DFT results

Crystal & Space group & Case & Functional & Remark & Result \\
\hline
TiMoS₃Se & R3m & - & r2SCAN+rVV10 & - & calculated energy band gap 0.00 eV \\
InGaWO₆ & P3̄1c & - & DFT-LDA & doubtful: it includes the strain energy of another functional's geometry & formation enthalpy -2.21 eV atom⁻¹ \\
V₂Au & C2/m & - & PET-OMat-S (machine-learned potential) & - & formation enthalpy -0.04 eV atom⁻¹ \\
Sr₃In₂O₆ & I4/mmm & -0.75% (001) biaxial strain & HLE16 & - & harmonic mean of the directional hole effective masses 1.445 m_e \\
SrYMg₄Pt₂ & Amm2 & - & MACE-MPA-0 (machine-learned potential) & - & formation enthalpy -0.65 eV atom⁻¹ \\
beta-Li3TaO4 & C2/c & - & r2SCAN meta-GGA & doubtful: the cell isn't fully relaxed & harmonic mean of the directional hole effective masses 1.870 m_e \\
Rh₂Ni₃ & I4/mmm & - & DFT (PBEsol) & - & V/N 11.7 A^3/atom \\
SnPt₂S₃Se₃ & P3m1 & - & DFT-LDA & - & calculated energy band gap 0.38 eV \\
BeAg₂GeS₄ & I4̄2m & with the lattice vectors of BeAg₂SnS₄ & r2SCAN meta-GGA & - & stiffness matrix element C33 88.90 GPa; stiffness matrix element C44 31.20 GPa; Poisson's ratio (Voigt–Reuss–Hill average) 0.289; isotropic aggregate VP 4.550 km s⁻¹; polycrystalline shear wave velocity 2.480 km s⁻¹; Debye temperature from elastic constants 297.9 K \\
In₄AlP₃As₂ & I4̄m2 & - & MACE-MPA-0 (machine-learned potential) & - & formation enthalpy -0.28 eV atom⁻¹ \\
MnCo₄Te₆ & R3̄ & -3% (0001) biaxial strain & r2SCAN meta-GGA & not the ground state & density of states N(E) averaged over approximately EF ± 0.4 eV 0.396 states/eV per atom; spin polarization ratio near the Fermi energy 47.69 %; largest on-site spin moment 4.076 Bohr magnetons \\
ScYAl₂O₆ & P3̄m1 & - & DFT (PBEsol) & - & lowest ω_opt(Γ) (< 0 if imaginary) 121.2 cm-1; relative permittivity εr (electronic contribution, averaged over directions) 4.005; zero-frequency electronic refractive index (directional average) 2.001; birefringence (ne − no) -0.059 \\